Calculated properties

DFT-r2SCAN predicts that LaBi [P4/mmm] (at 4.5 GPa) has a change in volume of -6.831 %. DFT-r2SCAN predicts that TiNbMoAl2 [P-1] (+1% uniaxial strain along [001]) has a density of states within about 0.2 eV of the Fermi level of 0.720 states/eV per atom, an energy relative to the unstrained cell of 0.756 meV/atom and a uniaxial stress, positive in tension of 1.431 GPa.